DFT results

Si$_{2}$BP (I-42d) by r²SCAN => shear elastic modulus 106 GPa, E-modulus 247 GPa
Ta$_{8}$MoGa$_{2}$Sn (P4$_{2}$/mmc) by r²SCAN => shear elastic modulus 56 GPa, E-modulus 154 GPa
SrTa4O8 (Pmm2) by r²SCAN => shear elastic modulus 113 GPa, E-modulus 282 GPa
Cs$_{3}$CuSiSe$_{4}$ (Cm) by r²SCAN => shear elastic modulus 8 GPa, E-modulus 20 GPa
YNi4In3O14 (R-3m) by r²SCAN+U => shear elastic modulus 118 GPa, E-modulus 300 GPa
Tl2BaSnSe4 (P-421c) by r²SCAN+rVV10 => shear elastic modulus 8 GPa, E-modulus 22 GPa
ScHfRuIr (F-43m) by r²SCAN => shear elastic modulus 99 GPa, E-modulus 253 GPa
Mg$_{3}$As$_{2}$ (Fdd2) by r²SCAN+rVV10 => shear elastic modulus 32 GPa, E-modulus 80 GPa
BaS$_{3}$ (P-42$_{1}$m) by r²SCAN => shear elastic modulus 23 GPa, E-modulus 58 GPa
CaPdSi3 (I4mm) by r²SCAN => shear elastic modulus 39 GPa, E-modulus 103 GPa
ZnGa$_{2}$SiAs$_{4}$ (I-4) by r²SCAN => shear elastic modulus 48 GPa, E-modulus 118 GPa
CaZr$_{2}$MoIn$_{2}$ (P4/mmm) by PBEsol => shear elastic modulus 37 GPa, E-modulus 98 GPa
Se$_{5}$S (C2) by r²SCAN+D4 => shear elastic modulus 9 GPa, E-modulus 24 GPa
RbNaCaI$_{3}$Br (Pnma) by r²SCAN => shear elastic modulus 7 GPa, E-modulus 17 GPa
KZnGa$_{2}$P$_{3}$ (Ama2) by r²SCAN => shear elastic modulus 27 GPa, E-modulus 70 GPa
Mg6HfN2 (P-3m1) by r²SCAN => shear elastic modulus 41 GPa, E-modulus 103 GPa